Computed values

At the r²SCAN level, monoclinic Zr2Ta2NbRu in C2/m shows a N(E) within ~0.2 eV of E_F of 0.769 states/eV per atom.